DFT-PBEsol run on adsorbate-free InAs(110), band of the C-H stretch of CH3 bonded to N (the higher in wavenumber of 2 such; 2 modes per cell) at the reacting site after the step SiMe3(NMe2) → SiMe3* + NMe2*, 1.6 nm² supercell (remark: the product may have lower forms) finished: harmonic vibrational frequency (intensity-weighted average) = 2867 cm-1